| Formula | Space group | Case | Theory | Result |
|---|---|---|---|---|
| rhombohedral gallium aluminum oxide GaAlO3 | R32, rhombohedral | zinc-on-gallium substitution, 1-in-8 replacement | GGA-PBE | cell parameter a 4.950 Å; c-axis length 13.39 Å; average of the 6 shortest interatomic distances from the doping site 2.092 Å; change in cell volume per atom 0.513 % |
| BiSb3Te6 | Pm | sheet, 1 layer | PBE+D3 | electron affinity χ 4.1 eV |